First-principles data

We ran LDA on CdSnGe2O7 in C2 and found that its electron effective mass m* is 0.24 m₀.
When CoPdSi$_2$ in Pmm2, #25 (lattice parameters set to CoNiSi$_2$ values) is calculated with PBE, the calculated E$_g$ is 0.00 eV.
When Cs2TlBiBr6 in Fm-3m (-0.75% biaxial strain in the (001) plane) is calculated with PET-OMat-S (machine-learned potential), the atomic volume is 43.8 Å^3/atom.
When Ni$_3$Cu$_4$ in I4/mmm, #139 (P = 12 GPa) is calculated with PBEsol, the net magnetization is 0.10 μB per atom.